DFT results

SrNiCu2 [R-3m] by DFT-r2SCAN -> volume 19.1 Å³/atom
FeRh6Pd [P4/mmm] by DFT-r2SCAN -> volume 13.8 Å³/atom
CaCl3F12 [R3c] by DFT-r2SCAN -> volume 17.2 Å³/atom
Ho3ReO7 [C2221] by DFT-r2SCAN -> volume 12.9 Å³/atom
CsPuTaO6 [Imma] by r2SCAN+U -> volume 17.1 Å³/atom
NiMn2(PO4)3 [C2] by r2SCAN+U -> volume 11.6 Å³/atom
C8H12Cl3N5Os [C2/c] by r2SCAN+rVV10 -> volume 11.0 Å³/atom
PdBr3 [C2/c] by r2SCAN+rVV10 -> volume 26.0 Å³/atom